Simulation summary

At the r2SCAN level, NH4LuP2O7 (P21/c) shows a distance to the next valence band of 0.00 eV.
At the r2SCAN+rVV10 level, monoclinic OsHg2Cl8 (C2/m) shows an electrons per atom (filled shells, Hg 5d) of 9.9, a band centre from the valence band top (filled shells, Hg 5d) of -5.91 eV, an electrons per atom (filled shells, Os 5d) of 6.0, a band centre from the valence band top (filled shells, Os 5d) of -2.94 eV, an electrons per atom (filled shells, Cl 3p) of 5.4 and a band centre from the valence band top (filled shells, Cl 3p) of -2.59 eV.